Calculated properties

Crystal  Symmetry  Method  Remark  Energy of mixing from InSb and AlSb in the Cmcm structure [meV/atom]
AlInSb₂  Amm2  DFT-r2SCAN  doubtful: it includes the strain energy of another functional's geometry  33.90